{"compound": "N_O in a-InGaZnO4", "system": "on the O site with neighbors Ga (1.88 Å), Ga (1.96 Å), Zn (2.08 Å) and In (2.28 Å) in the pristine host", "method": "r2SCAN", "remark": "a learned potential made the glass; not checked against measurements, and a related check on crystals missed; a single hole may be bound too weakly; one site in one model; includes a lasting rearrangement of the glass", "E_CBM - E(1+/0) [eV]": 0.24, "E(1+/0) - E_VBM [eV]": 1.25}
{"compound": "α-cristobalite SiO2(101) surface with 4.9 single silanol groups/nm²", "system": "reaction O-InMe2* + glycol → O-InMe(OCH2CH2OH)* + CH4 (co-reactant's ligand exchange; following O-H* + InMe3 → O-InMe2* + CH4; the grafted In is bonded to one O and one OH of the surface), in-plane supercell area of 1.63 nm²", "method": "r2SCAN+rVV10", "theoretical thin-slab Eg including surface states prior to reaction [eV]": 5.19, "theoretical E_gap (thin slab, incl. surface states, TS) [eV]": 5.33, "theoretical band gap of the thin slab after the reaction step (surface states included, any gas-phase product removed) [eV]": 4.78}
{"compound": "gaseous Mo(CH3O)Cp(CO)3", "method": "ωB97X-D3(BJ)", "permanent electric dipole moment (μ) [D]": 3.34}
{"compound": "polar o-phase (Pca21) Hf0.5Zr0.5O2 (001) film with 6 layers of metal ions and vacuum on both sides", "system": "polar axis c, Hf and Zr in alternate planes, with 2 × (OH⁻ added on the positive face and H⁺ added on the negative face) per 26 Å² cell, faces named by its polarization as cut", "method": "PBEsol on r2SCAN+rVV10 geometries", "remark": "not checked against measurements; the film left that phase as it relaxed, and what it became depends on the search; rough, as the bare film leaves this phase", "reaction energy relative to the bare film per pair of charges added to the surfaces, with uptake of H2O (negative if favorable) [eV]": -1.984}